r²SCAN gives N migration by the interstitial mechanism in Mo in Im-3m (at the highest saddle for diffusion in three dimensions, N next to 4 Mo) a Bader charge on N of -1.41 e and a Bader atomic volume of nitrogen of 8.5 Å³. transition-state theory on ωB97M-V//PBE0-D3(BJ) predicts that the gas-phase reaction Sr(Me-amd)2 + H2O → Sr(OH)(Me-amd) + HMe-amd (Me-amd: N,N'-dimethylacetamidinato) (remark: not checked against measurements; the saddle lies below the separated products; the reactants first form a complex; the barrier from the reactants' complex may be much higher) has a log10 of the pseudo-first-order rate constant in s⁻¹ at 100 Pa of co-reactant and 200 °C of 5.7, a log10 of the pseudo-first-order rate constant in s⁻¹ at 100 Pa of co-reactant and 300 °C of 6.4 and a log10 of the pseudo-first-order rate constant in s⁻¹ at 100 Pa of co-reactant and 400 °C of 6.8.